Task: estimate the r2SCAN meta-GGA result for Ta$_{2}$ScO$_{6}$ (space group P321).
Answer: atomic volume 11.5 A^3/atom

Task: estimate the r2SCAN meta-GGA result for FeMn$_{5}$(010) surface (space group Cmmm).
Answer: r2SCAN-calculated energy of nondissociative adsorption of H$_{2}$O -0.42 eV

Task: estimate the r2SCAN+rVV10 result for Co1 Ga3 Sm2 (space group Pmm2) (remark: 4f moments left out).
Answer: largest site-resolved magnetic moment 1.58 μ_B, saturation magnetisation μ_0M_s 0.00 T, absolute spin polarisation at the Fermi level 0.00 % and lowest energy among non-FM spin configurations, referenced to FM -7 meV per magnetic atom

Q: What does r2SCAN meta-GGA give for Ni$_{5}$SiB(113) surface (space group P4/mmm)?
A: The E$_{surf}$ is 2.43 J/m2.

Task: estimate the r2SCAN+rVV10 result for MnLa$_{3}$N$_{5}$ (space group I4/mcm).
Answer: net magnetic moment μ 0.11 μB/atom

Q: What does the study of a defect (r2SCAN, against HSE06's band edges) give for a Pd dopant on a Ti site in layered perovskite lanthanum dititanate (space group P2$_{1}$)?
A: The defect formation energy E$_{f}$ (E$_{F}$ at midgap, most favorable chemical potentials) is 0.90 eV.

Task: estimate the RPBE result for Fe2P-type Pt$_{2}$Ge(11-21) surface.
Answer: adsorption energy of atomic hydrogen at the GGA-RPBE level -0.45 eV, DFT-RPBE OH adsorption energy 0.40 eV and RPBE ΔΔE_ads (H − OH) -0.85 eV

Task: estimate the r2SCAN meta-GGA result for niobium gallium carbide MAX phase (space group P6$_{3}$/mmc).
Answer: atomic volume 14.4 A^3/atom

Task: estimate the the study of a defect (r2SCAN+rVV10, against HSE06's band edges) result for a Sb dopant on a Ge site in GeAs$_{4}$Se$_{7}$ (space group P-3m1).
Answer: defect formation energy E$_{f}$ (E$_{F}$ at midgap, most favorable chemical potentials) 0.13 eV

Task: estimate the HSE06, as a correction to r2SCAN+rVV10 result for scheelite-type lutetium vanadate(001) surface.
Answer: HSE06-calculated ionization energy (IE) 8.47 eV and HSE06 electron affinity 4.29 eV

Task: estimate the r2SCAN meta-GGA result for the (211) surface of Mn2In2O7 (space group Fd-3m) (remark: with the H2O split).
Answer: cation-site H$_{2}$O adsorption energy -2.11 eV and E$_{ads}$(H$_{2}$O) − E$_{ads}$(NH$_{3}$) on a metal or metalloid ion -0.55 eV

Q: What does r2SCAN meta-GGA give for BaTa4O6 (space group P4/mmm)?
A: The B$_{0}$ is 220 GPa.

Q: What does r2SCAN+U give for divanadium trioxide (space group Ibca)?
A: The calculated density is 4.78 g/cc and the E$_{hull}$ (compound itself excluded from the hull) is -46 meV per atom.
Measurements on V2O3 (R-3c) find a density of 4.87 g/cm³ (293 K).

Task: estimate the r2SCAN meta-GGA result for NbPrNaKO$_{5}$ (space group P4/nmm).
Answer: formation enthalpy -2.89 eV per atom

Task: estimate the PBE0 result for magnesium fluorotitanate (space group Fm-3m) (no spin).
Answer: atomic volume 14.3 A^3/atom

Task: estimate the r2SCAN+U ΔSCF, scaled to measurement result for SrZnSiS4 (space group Ama2).
Answer: estimated E$_{abs}$ (Ce³⁺, lowest 4f→5d) 3.12 eV